With DFT-LDA, we obtain for monolayer CuInP$_2$Se$_6$ with a CuInP$_2$S$_6$-type structure (non-polar counterpart constrained to the polar unit cell, with +4% strain applied biaxially) (remark: not checked against measurements) an energy relative to the polar form of 128.87 meV per 10-atom cell.
Calculations on a CuInP2S6-type monolayer of CuGaP2S6 (lowest form kept from a search in a 1×2 cell, on the polar form's lattice, space group P21) with r2SCAN+rVV10 (remark: not checked against measurements; only roughly relaxed, and may have returned to the polar or another known form) yield an energy relative to the polar form of -48 meV per 10-atom cell, a magnitude of the electrostatic potential step across it of 0.00 V and a thickness between its outer atomic planes of 3.51 Å.
Calculations on monolayer AgGaP$_2$S$_6$ with a CuInP$_2$S$_6$-type structure (with the ferroelectric distortion removed, ferroelectric-phase lattice kept) with r2SCAN+rVV10 (remark: not checked against measurements; it has no polar well) yield an energy relative to the polar form of 0.0 meV per 10-atom cell.